{"compound": "ScNiZnAl", "space_group": "F-43m", "method": "r²SCAN", "theoretical density [g/cc]": 5.56, "formation energy with respect to competing phases [meV per atom]": 63, "cohesive energy per atom [eV per atom]": 3.94, "DOS at E_F [per eV per atom]": 0.44}
{"compound": "MgTiN2", "space_group": "I41/amd", "method": "HSE06", "calculated band gap [eV]": 0.75}